With harmonic phonons in HSE06 (as a correction to r2SCAN's), we obtain for sulvanite (Cu3VS4) (element: Cu) a per-axis RMS thermal displacement of Cu atoms at 0 K from HSE06 of 0.0506 angstrom and a per-axis RMS thermal displacement of Cu atoms at 298 K from HSE06 of 0.118 angstrom.